crystal & space group & system & method & remark & calculated band gap [eV] \\
\hline
GaAl$_2$N$_2$P & Cm, monoclinic & - & LAK & - & 0.90 \\
AlGa$_3$N$_2$Sb$_2$ & P3m1, trigonal & - & DFT (LDA) & - & 0.00 \\
IrAsTe & Pmn2$_1$, orthorhombic & +1% equibiaxial strain in (100) & DFT (LDA) & - & 0.00 \\
ordered AlSb$_{0.6}$As$_{0.4}$ & Cm, monoclinic & +0.75% equibiaxial strain in (001) & hybrid DFT (HSE06) & - & 1.70 \\
LaNbS$_4$ & C2/c, monoclinic & - & GW (G0W0 from HSE06) & - & 1.34 \\
Pb$_4$MgS$_3$Se$_2$ & I4mm, tetragonal & keeping the Pb$_4$CdS$_3$Se$_2$ lattice & DFT (LDA) & - & 0.35 \\
ordered Zn$_{0.5}$Cd$_{0.5}$Te & P-4m2, tetragonal & (4+4) SL & DD-r2SCANH & - & 2.02 \\
LaRuGe & P6$_3$/mmc, hexagonal & - & HSE03+SOC & - & 0.00 \\
molybdenum trisulfide & Pbcn, orthorhombic & - & hybrid DFT (HSE06) & doubtful: it relaxed to a cell whose proportions differ from the given one's by over 8% & 2.08 \\
HgTl$_2$PbBr$_4$ & C2/m, monoclinic & -0.75% equibiaxial strain in (010) & hybrid DFT (HSE06) & - & 2.42 \\
LaNiZnGe$_2$ & I-4m2, tetragonal & keeping the LaPdZnGe$_2$ lattice & HISS+SOC & - & 0.00 \\
dicobalt nitride & Pnnm, orthorhombic & [010]–[100] shear strain: +1.8% & HISS & doubtful: it relaxed to a cell whose proportions differ from the given one's by over 8% & 0.00 \\